compound & space group & case & functional & result \\
\hline
MoReS4 & - & sheet, +1.6% biaxial strain in its plane & CHGNet 0.3.0 (machine-learned potential) & lowest q = 0 optical phonon frequency ν_opt (minus sign if imaginary) 102.1 1/cm \\
HfO₄Zr & P4̄m2 & -1.5% biaxial strain in the (001) plane & DFT-PBE & lowest q = 0 optical phonon frequency ν_opt (minus sign if imaginary) 89.05 1/cm; mean electronic dielectric constant ε∞ 5.239 \\
CuAu-ordered AlAs₂Ga & - & -1% biaxial strain in the (001) plane & GFN1-xTB (tight binding) & lowest q = 0 optical phonon frequency ν_opt (minus sign if imaginary) 53.86 1/cm \\
BaCl2 & P-62m & -1.5% uniaxial strain along [11-20] & DFT-PBEsol & lowest q = 0 optical phonon frequency ν_opt (minus sign if imaginary) 41.80 1/cm \\
MoS₄W & P6̄m2 & on the lattice of WMoSe4 & rVV10 & lowest q = 0 optical phonon frequency ν_opt (minus sign if imaginary) 13.31 1/cm \\
CuAu-ordered GaInSb₂ & P4̄m2 & - & DFT (r2SCAN) & lowest q = 0 optical phonon frequency ν_opt (minus sign if imaginary) 41.87 1/cm \\
LuBi2O4Cl & P4/mmm & -1% biaxial strain in the (001) plane & DFT-PBE & lowest q = 0 optical phonon frequency ν_opt (minus sign if imaginary) 55.36 1/cm; mean electronic dielectric constant ε∞ 5.421 \\
GeHfNi & P4/nmm & - & MACE-MPA-0 (machine-learned potential) & lowest q = 0 optical phonon frequency ν_opt (minus sign if imaginary) 77.87 1/cm \\